[SevenNet-0 (machine-learned potential)] triclinic AgSO4 in P-1, neutral vacant O site (Va_O) (site 2 of 4), 36-atom cell, μ_i = μ_i(pure element): formation energy = 1.56 eV
[r²SCAN+SOC] CdHg4Zn3S8 in P3m1, Al substituting for Zn (site 3 of 3), 1 in 9: substitution energy = 0.15 eV
[DFT-PBEsol] IrCo4Cu3Al8 in Pmm2, Pd substituting for Cu (next to 8 Al, 5 Cu and 1 Ir), 1 in 6: substitution energy = -1.34 eV
[PET-OMat-S (machine-learned potential)] tetragonal Mg2LaPd2(100) slab in I4/mmm, 8.2 Å thick film: surface energy = 0.87 J/m²
[r²SCANh] Y4HfZr2O12 in P-1: theoretical band gap = 5.73 eV
[DFT-r2SCAN] Ag2HgSiS4 in I-42m: bulk modulus = 63 GPa
[DFT-HSE06] trigonal MnSbTe in P3m1, nanosheet, layer count 1: density of states within about 0.2 eV of the Fermi level = 0.436 states/eV per atom, spin polarisation near the Fermi level = 41.95 %, largest spin moment on one atom = 3.909 μB
[DFT-PBEsol] MgCu3Zn2, film, in (10-10) orientation,, thickness t ≈ 11 Å: work function = 4.35 eV
[MACE-MPA-0 (machine-learned potential)] trigonal Ti2Mo2S5Se3 in P3m1, neutral vacant S site (Va_S) (site 4 of 5), 36-atom cell, μ_i = μ_i(pure element) (remark: doubtful: it includes the strain energy of another functional's geometry): formation energy = 2.51 eV
[DFT-r2SCAN] Sr2Pd4ZnP3 in C222: density of states within about 0.4 eV of the Fermi level = 0.452 states/eV per atom
[r²SCAN+rVV10] rhombohedral BiInMn2O6 in R3, Sn dopant on a Bi site (Sn_Bi), 1/4 substitution: theoretical gap between filled and empty levels = 0.000 eV
[r²SCAN+SOC] Ba2AuIn4Ge3 in P-4m2, Hg substituting for In (site 3 of 3), 25% Hg: density of states within about 0.4 eV of the Fermi level = 0.380 states/eV per atom
[r²SCAN+rVV10] Y2Ni3ZnGa4 in P-4m2, neutral Zn-on-Ni antisite (4-fold site), 30-atom cell: density of states within about 0.4 eV of the Fermi level = 0.542 states/eV per atom
[DFT-HSE06] tetragonal PtB(100) slab in I4/mmm, 9.5 Å thick film (remark: doubtful: it includes the strain energy of another functional's geometry): surface energy = 2.14 J/m²
[DFT-PBEsol] tetragonal V2Co2Au(100) slab in P4/mbm, 10.2 Å thick film (remark: doubtful: the cells may be in different spin or electronic states, so their differences needn't come from the stated change): work function = 4.29 eV
[BEEF-vdW] A15 V3Sn in Pm-3n, Mo substituting for V, 4.17% Mo: density of states within about 0.4 eV of the Fermi level = 1.369 states/eV per atom
[DFT-r2SCAN] orthorhombic LaPtGa2Al(100) slab in Imm2, 12.8 Å thick film: density of states within about 0.2 eV of the Fermi level = 0.537 states/eV per atom
[DFT-r2SCAN] monoclinic ordered CoSi0.75Ge0.25 in Cm: density of states within about 0.4 eV of the Fermi level = 0.534 states/eV per atom, energy of mixing from CoGe and CoSi in the C2/m structure = 10.11 meV/atom
[DFT-PBEsol] InAlAs2 in P3m1, (11-20) surface, 8.3 Å film: theoretical smallest direct gap = 1.497 eV
[WC] D019 MoCo3(0001) slab in P63/mmc, 6.0 Å thick film: work function = 4.80 eV
[MACE-MPA-0 (machine-learned potential)] A15 W, substitutional Li (Li_W) (12-fold site), 1/32 substitution: substitution energy = 1.50 eV
[DFT-r2SCAN] rhombohedral Sc4Pt2PdCu in R-3m, neutral Cu antisite on the Pd site (Cu_Pd), 32-atom host supercell: density of states within about 0.4 eV of the Fermi level = 0.600 states/eV per atom
[r²SCAN+rVV10] cubic Rb2ReBr6 in Fm-3m, neutral vacant Re site (Va_Re), 36-atom host supercell (remark: not the ground state; doubtful: the moment doesn't fit the electron count, so bands are partly filled on this k-mesh): net spin moment of the cell = 11.44 μB, largest spin moment on one atom = 2.025 μB
[mBEEF] hexagonal Nb2CuAl3(10-10) slab in P63/mmc, 8.8 Å thick film: work function = 4.28 eV